- monoclinic Ga2O3, N_{i} defect, charge +2, spin 1/2, about C1 symmetry, nucleus: O with 1 N at 1.35 Å and 2 Ga at 2.00 to 2.21 Å, 1.35 Å from the atom with the most spin: r2SCAN on HSE06 geometries C_Q(¹⁷O) -11.9 MHz, Voronoi spin population of the atom 0.141 electrons
- anatase TiO2, Al_{Ti} defect, charge +1, spin 1, about Cs symmetry, nucleus: O with 3 Ti at 1.91 to 2.02 Å, 2.71 Å from the atom with the most spin, mean of 2 alike: r2SCAN on HSE06 geometries (remark: a lower, rearranged state exists) C_Q(¹⁷O) 1.22 MHz, Voronoi spin population of the atom 0.067 electrons
- α-quartz SiO2 (P3221), As on Si's site next to P on Si's site, charge +1, spin 1/2, about C1 symmetry, nucleus: O with 1 P at 1.52 Å and 1 As at 2.01 Å, 2.01 Å from the atom with the most spin: r2SCAN on HSE06 geometries (remark: this charge is never the stable one) C_Q(¹⁷O) -5.90 MHz, Voronoi spin population of the atom 0.225 electrons
- ZnO, (V_{Zn}–Si_{Zn}) defect complex, charge +2, spin 1, about Cs symmetry, nucleus: O with 3 Zn at 2.00 to 2.01 Å, with the most spin, mean of 2 alike: r2SCAN on HSE06 geometries C_Q(¹⁷O) -7.23 MHz, Voronoi spin population of the atom 0.586 electrons
- m-ZrO2, H_{i} defect, charge 0, spin 1/2, about C1 symmetry, nucleus: O with 4 Zr at 2.15 to 2.29 Å, 2.15 Å from the atom with the most spin: PBEsol on HSE06 geometries (remark: this charge is never the stable one; the sign means little, as η is near 1) C_Q(¹⁷O) 0.29 MHz
- α-Al2O3 (R-3c), (V_{Al}–C_{Al}) defect complex, charge -1, spin 1/2, about C1 symmetry, nucleus: O with 4 Al at 1.86 to 2.05 Å, 2.32 Å from the atom with the most spin: r2SCAN on HSE06 geometries C_Q(¹⁷O) 2.96 MHz, Voronoi spin population of the atom 0.121 electrons
- monoclinic HfO2 (P2_1/c), (V_{O}–Si_{Hf}) defect complex, charge -1, spin 1/2, on the O site with 3 Hf at a mean 2.08 Å, about C1 symmetry, nucleus: O with 1 Si at 1.74 Å and 2 Hf at 2.09 to 2.13 Å, 1.74 Å from the atom with the most spin: r2SCAN on HSE06 geometries (remark: the sign means little, as η is near 1) C_Q(¹⁷O) -2.57 MHz
- ZnGaInO4 (P2/m), (H_{i}–Zn_{Ga}) defect complex, Ga and Zn ordered in rows, charge +1, spin 1/2, about C1 symmetry, nucleus: O with 1 Zn at 1.97 Å and 3 In at 2.17 to 2.19 Å, 2.88 Å from the atom with the most spin: r2SCAN on HSE06 geometries C_Q(¹⁷O) -1.19 MHz, Voronoi spin population of the atom 0.070 electrons